DFT results

With PBE, we obtain for Ta$_{2}$F in Fmmm, orthorhombic a density of states within about 0.4 eV of the Fermi energy of 0.666 states/eV per atom.
With r²SCAN, we obtain for the Sc$_\text{Ta}$ defect in TaRu in R$\bar{3}$m, rhombohedral (1/16 substitution) a density of states within about 0.4 eV of the Fermi energy of 0.870 states/eV per atom.
Calculations on Ta3Nb2Si2C3 in Imm2 with optB88-vdW yield a density of states within about 0.4 eV of the Fermi energy of 0.515 states/eV per atom.
With GFN1-xTB (tight binding), we obtain for the Va$_\text{S}^{×}$ defect in NbMoSSe$_{3}$ in P3m1, trigonal (24 atoms per supercell) (remark: doubtful: it relaxed to a cell whose proportions differ from the given one's by over 8%) a density of states within about 0.4 eV of the Fermi energy of 0.479 states/eV per atom.
Calculations on the N$_\text{C}$ defect (site 5 of 8) in MoSi$_{7}$C$_{8}$ in R3m, rhombohedral (12.5% N doping) with GFN1-xTB (tight binding) yield a density of states within about 0.4 eV of the Fermi energy of 0.222 states/eV per atom.
With PBEsol, we obtain for the Bi$_\text{Au}^{×}$ defect in maldonite (Au$_{2}$Bi) (24 atoms per supercell) (remark: doubtful) a density of states within about 0.4 eV of the Fermi energy of 0.364 states/eV per atom.
With PBEsol, we obtain for FeNiTlS$_{2}$ in I$\bar{4}$m2, tetragonal (remark: not the ground state) a density of states within about 0.4 eV of the Fermi energy of 0.669 states/eV per atom, a spin polarisation of the electronic states near the Fermi level of 24.26 % and a max. atomic spin moment m$_{s}$ of 1.647 μ_B.
Calculations on Ni$_{3}$Fe in I4/mmm, tetragonal with LDA yield a density of states within about 0.4 eV of the Fermi energy of 1.043 states/eV per atom, a spin polarisation of the electronic states near the Fermi level of -53.43 % and a max. atomic spin moment m$_{s}$ of 2.806 μ_B. When Ni3Fe (Cu3Au type, Pm-3m) is measured, the ordered moment is 2.97 μB (for Fe, ordered, neutron diffraction).
Calculations on Li2FeNiO4 in I-4m2 with LDA (remark: doubtful) yield a density of states within about 0.4 eV of the Fermi energy of 0.557 states/eV per atom and a spin polarisation of the electronic states near the Fermi level of -45.20 %.
Calculations on Pd substituting for Ni (6-fold site) in AuBe5-type ZrNi5 in F-43m (5% Pd) with PBE (remark: doubtful) yield a density of states within about 0.4 eV of the Fermi energy of 1.124 states/eV per atom, a spin polarisation of the electronic states near the Fermi level of -20.08 % and a net spin magnetic moment per cell of 2.382 μ_B.
With PBE, we obtain for Zr$_{6}$CN$_{5}$ in Cmmm, orthorhombic a density of states within about 0.4 eV of the Fermi energy of 0.295 states/eV per atom.
Calculations on Al substituting for Si (site 3 of 6) in WSi3C4 in P3m1 (16.7% Al) with r²SCAN yield a density of states within about 0.4 eV of the Fermi energy of 0.261 states/eV per atom.